Simulation summary

## isolated Mo adatom on W(110) with a 0.5 ML (2×1) overlayer of O occupying threefold hollow sites
r²SCAN+rVV10 results
remark: the adatom is metastable, as it's lower once it enters or rearranges the surface
distance to the nearest O atom (at its lowest site): 2.13 Å
height above the clean surface's outermost atom (at its lowest site): 0.70 Å
Bader charge (at its lowest site): 0.35 e
magnitude of its Hirshfeld spin moment (at its lowest site): 0.00 μB

## the gas-phase reaction ScF → Sc + F
a collision-limit estimate on CCSD(T)//PBE0-D3(BJ) results
remark: not checked against measurements; a ground state's spin is unsure; the program warned about an electronic state
log10 of an upper bound on the high-pressure rate constant in s⁻¹ (200 °C): -50.7
log10 of an upper bound on the high-pressure rate constant in s⁻¹ (300 °C): -39.1
log10 of an upper bound on the high-pressure rate constant in s⁻¹ (400 °C): -30.9

## F_O substitution in the Ru(0001)/amorphous SiO2/Ru(0001) sandwich containing 1.1 extra O per nm², 2.4 Å from the electrode's outer plane at interface 1, at a site bonded to 1 Ru + 1 Si, 10.5×10¹³ per cm²
HSE06 hybrid DFT results
remark: one site in one model; run without spin; not checked against measurements
formation energy at the electrode's Fermi level (against F2 molecules and O2 molecules): -0.84 eV

## InGaZnO4 (amorphous, low density, 4.75 g/cm³), O atom (bonded to 1 Ga and 3 Zn; 3.54 Å from the defect) at interstitial H (charge -1; as a hydroxyl; nearest metals Zn at 2.5 Å, Zn at 2.5 Å, Zn at 3.2 Å, Ga at 3.6 Å and In at 3.6 Å)
r2SCAN meta-GGA results
remark: such values missed their lab check; a learned potential made the glass; metals trap two of the electrons, and in HSE06 such forms are almost never as stable as charge +1; the sign means little, as η is near 1
quadrupole coupling C_Q of ¹⁷O: -2.50 MHz
field-gradient asymmetry η: 0.92